Calculated properties

Calculations on gaseous YF2 (name: yttrium difluoride) with B2GP-PLYP-D3(BJ)//ωB97X-D3(BJ) (remark: this method's mean absolute error is over its lab check's limit) yield an AIE of 6.52 eV.
Calculations on gaseous BMe(PH3) (name: methyl(phosphine)boron) with PBE0-D3(BJ)//ωB97X-D3(BJ) (remark: not checked against measurements; a ground state's spin is unsure; a structure keeps a stray imaginary mode) yield an AIE (cation rearranges) of 5.90 eV.